β-Si3N4(0001) with 6.0 OH and 6.0 NH per nm², carrying the product of O-H* + Ru(PhEt)(Et-chd) → O-Ru(PhEt)(Et-chd·H)*, reaction Ru(PhEt)(Et-chd·H)* + H2 → RuH(PhEt)* + Et-chd·H2, A = 1.50 nm², P = 10 Pa by transition-state theory on optB88-vdW//r2SCAN+rVV10 (remark: not checked against measurements; a lower path may exist; the slab has a lower form) => log10 of the net rate per site in s⁻¹ at 150 °C, ignoring competing reactions -6.1, log10 of the net rate per site in s⁻¹ at 250 °C, ignoring competing reactions -4.4, log10 of the net rate per site in s⁻¹ at 350 °C, ignoring competing reactions -3.2, log10 of the net rate per site in s⁻¹ at 450 °C, ignoring competing reactions -2.3
amorphous Al2O3 with 7.2 OH per nm², reaction MoCl5 → MoCl5* (between the inhibitors) at a full inhibitor layer of bis(dimethylamino)dimethylsilane (bound by SiMe2(NMe2)2 + H* → SiC4H12N* + C2H7N; 1.8 per nm²), 1.11 nm² cell, gas at 10 Pa by transition-state theory on r2SCAN+rVV10 (remark: not checked against measurements; from a constrained structure, not a true saddle; one patch of a glass that a learned potential made; the product can fall back, so it assumes a further step that takes 1 s; the slab has a lower form; the top may be a constrained point on the way into the layer; with estimated vibrations) => log10 of the net rate per site in s⁻¹ at 250 °C, ignoring competing reactions 2.9, log10 of the net rate per site in s⁻¹ at 400 °C, ignoring competing reactions -0.2, log10 of the net rate per site in s⁻¹ at 550 °C, ignoring competing reactions -2.7
bare Ru(10-10), reaction Ru(EtCp)2 → Ru(EtCp)* + EtCp* (Ru(EtCp)2 = bis(ethylcyclopentadienyl)ruthenium) at a full inhibitor layer of aniline (bound by aniline → C6H6N* + ½ H2; 3.3 per nm²), 0.92 nm² cell, gas at 10 Pa by transition-state theory on r2SCAN+rVV10 (remark: not checked against measurements; crowded by its periodic images; from a constrained structure, not a true saddle; r2SCAN+rVV10's magnetism here may be an artefact; the final products' energy is unknown; the inhibitors move aside, over an unknown barrier; with estimated vibrations) => log10 of the net rate per site in s⁻¹ at 150 °C, ignoring competing reactions -55.7, log10 of the net rate per site in s⁻¹ at 250 °C, ignoring competing reactions -45.3, log10 of the net rate per site in s⁻¹ at 350 °C, ignoring competing reactions -38.1
amorphous HfO<sub>2</sub> with 6.7 OH/nm², reaction HfCl4 → HfCl3* + Cl* at a full inhibitor layer of butyl(dimethylamino)dimethylsilane (bound by SiMe2(nBu)(NMe2) + H* → SiC6H15* + C2H7N; 2.5 per nm²), less one molecule per cell,, A = 1.19 nm², P = 10 Pa by transition-state theory on HSE06-D3(BJ)//r2SCAN+rVV10 (remark: not checked against measurements; an unconfirmed saddle; one patch of a glass that a learned potential made; the product can fall back, so it assumes a further step that takes 1 s; with estimated vibrations) => log10 of the net rate per site in s⁻¹ at 150 °C, ignoring competing reactions -5.8, log10 of the net rate per site in s⁻¹ at 250 °C, ignoring competing reactions -4.1, log10 of the net rate per site in s⁻¹ at 350 °C, ignoring competing reactions -3.6
bare Pt(111), reaction C2H3O2* + H2O → AcOH + OH* at a full inhibitor layer of acetic acid (bound by AcOH → C2H3O2* + ½ H2; 7.2 per nm²), 1.67 nm² cell, gas at 10 Pa by transition-state theory on r2SCAN+rVV10 (remark: this method missed its lab check on layers' densities and losses; a higher saddle may lie on the way; includes a rearrangement of the surface) => log10 of the net rate per site in s⁻¹ at 150 °C, ignoring competing reactions -4.4, log10 of the net rate per site in s⁻¹ at 250 °C, ignoring competing reactions -2.3, log10 of the net rate per site in s⁻¹ at 350 °C, ignoring competing reactions -1.1, log10 of the net rate per site in s⁻¹ at 450 °C, ignoring competing reactions -0.7
amorphous SiO<sub>2</sub> with 4.1 OH/nm², reaction O-H* + Ru(tmm)(CO)3 → O-Ru(CO)3(tmm·H)* (Ru(tmm)(CO)3 = tricarbonyl(trimethylenemethane)ruthenium) at a full inhibitor layer of (dimethylamino)dimethyl(3,3,3-trifluoropropyl)silane (bound by SiMe2(C2H4CF3)(NMe2) + H* → SiC5H10F3* + C2H7N; 2.1 per nm²), less one molecule per cell,, A = 1.45 nm², P = 10 Pa by transition-state theory on HSE06-D3(BJ)//r2SCAN+rVV10 (remark: not checked against measurements; one patch of a glass that a learned potential made; the product can fall back, so it assumes a further step that takes 1 s; the slab has a lower form; with estimated vibrations) => log10 of the net rate per site in s⁻¹ at 150 °C, ignoring competing reactions -9.9, log10 of the net rate per site in s⁻¹ at 250 °C, ignoring competing reactions -9.8, log10 of the net rate per site in s⁻¹ at 350 °C, ignoring competing reactions -10.5
clean (110) surface of tungsten, reaction [C5H14NSi]* + Si(OH)(OtBu)3 → OH* + [C5H14NSi]Si(OtBu)3* (Si(OH)(OtBu)3 = tris(tert-butoxy)(hydroxy)silane) at a full inhibitor layer of (dimethylamino)trimethylsilane (bound by SiMe3(NMe2) → SiC5H14N* + ½ H2; 2.0 per nm²), less one molecule per cell,, A = 1.48 nm², P = 10 Pa by transition-state theory on rev-vdW-DF2//r2SCAN+rVV10 (remark: not checked against measurements; from a constrained structure, not a true saddle; the final products' energy is unknown; with estimated vibrations) => log10 of the net rate per site in s⁻¹ at 150 °C, ignoring competing reactions -32.7, log10 of the net rate per site in s⁻¹ at 250 °C, ignoring competing reactions -27.3, log10 of the net rate per site in s⁻¹ at 350 °C, ignoring competing reactions -23.6
amorphous MoO3 with 4.1 OH per nm² (a model of molybdenum's native oxide), reaction [C4H10O3P]* + Ru(tmm)(CO)3 → [C4H10O3P]Ru(tmm)(CO)2* + CO (Ru(tmm)(CO)3 = tricarbonyl(trimethylenemethane)ruthenium) at a full inhibitor layer of butylphosphonic acid (bound by BuPO3H2 + OH* → PC4H10O3* + H2O; 3.4 per nm²), less one molecule per cell,, 1.46 nm² cell, gas at 10 Pa by transition-state theory on rev-vdW-DF2//r2SCAN+rVV10 (remark: not checked against measurements; a structure isn't fully relaxed; from a constrained structure, not a true saddle; its electronic state is in doubt; may be too low, as electrons probably enter the slab's coarsely sampled conduction band; one patch of a glass that a learned potential made; the reference layer relaxed to a lower form; with estimated vibrations) => log10 of the net rate per site in s⁻¹ at 150 °C, ignoring competing reactions -16.3, log10 of the net rate per site in s⁻¹ at 250 °C, ignoring competing reactions -13.3, log10 of the net rate per site in s⁻¹ at 350 °C, ignoring competing reactions -11.2
bare Cu(111), reaction CoCp(CO)2 → Co(CO)2* + C5H5* (CoCp(CO)2 = dicarbonyl(cyclopentadienyl)cobalt) at a full inhibitor layer of aniline (bound by aniline → C6H6N* + ½ H2; 5.4 per nm²), less one molecule per cell,, 1.48 nm² cell, gas at 10 Pa by transition-state theory on optB88-vdW//r2SCAN+rVV10 (remark: not checked against measurements; a product has no bond to the surface, and might desorb; from a constrained structure, not a true saddle; the inhibitors move aside, over an unknown barrier; the product can fall back, so it assumes a further step that takes 1 s; with estimated vibrations) => log10 of the net rate per site in s⁻¹ at 150 °C, ignoring competing reactions -34.4, log10 of the net rate per site in s⁻¹ at 250 °C, ignoring competing reactions -29.8, log10 of the net rate per site in s⁻¹ at 350 °C, ignoring competing reactions -27.1
clean (100)-oriented TiN surface, reaction Si2Cl6 → SiCl3* + SiCl3* at a full inhibitor layer of butanethiol (bound by BuSH → C4H9S* + ½ H2; 5.6 per nm²), less one molecule per cell,, A = 1.78 nm², P = 10 Pa by transition-state theory on optB88-vdW//r2SCAN+rVV10 (remark: not checked against measurements; from a constrained structure, not a true saddle; the final products' energy is unknown; the reference layer relaxed to a lower form; with estimated vibrations) => log10 of the net rate per site in s⁻¹ at 250 °C, ignoring competing reactions -29.4, log10 of the net rate per site in s⁻¹ at 400 °C, ignoring competing reactions -23.1, log10 of the net rate per site in s⁻¹ at 550 °C, ignoring competing reactions -19.1
dimerized (100) face of Si<sub>0.5</sub>Ge<sub>0.5</sub> (2×1 reconstruction, every dimer atom singly H-terminated), reaction MoO2Cl2 → MoO2Cl* + Cl* (opening one of the surface's Si-Ge bonds), A = 1.22 nm², P = 10 Pa by transition-state theory on r2SCAN+rVV10 (remark: this method missed its lab check on sticking probabilities; one random arrangement of the alloy; the product can fall back, so it assumes a further step that takes 1 s; with estimated vibrations) => log10 of the net rate per site in s⁻¹ at 150 °C, ignoring competing reactions -14.5, log10 of the net rate per site in s⁻¹ at 250 °C, ignoring competing reactions -12.9, log10 of the net rate per site in s⁻¹ at 350 °C, ignoring competing reactions -13.0, log10 of the net rate per site in s⁻¹ at 450 °C, ignoring competing reactions -13.0
amorphous WO3 with 4.1 OH per nm² (a model of tungsten's native oxide), reaction MoO2(acac)2 → MoO2(acac)* + acac* (MoO2(acac)2 = bis(acetylacetonato)dioxomolybdenum), 1.46 nm² cell, gas at 10 Pa by transition-state theory on r2SCAN+rVV10 (remark: this method missed its lab check on sticking probabilities; a higher saddle may lie on the way; an approximate top, which may be no true saddle; one patch of a glass that a learned potential made; the product can fall back, so it assumes a further step that takes 1 s; with estimated vibrations) => log10 of the net rate per site in s⁻¹ at 150 °C, ignoring competing reactions 1.3, log10 of the net rate per site in s⁻¹ at 250 °C, ignoring competing reactions 1.2, log10 of the net rate per site in s⁻¹ at 350 °C, ignoring competing reactions -1.6, log10 of the net rate per site in s⁻¹ at 450 °C, ignoring competing reactions -3.8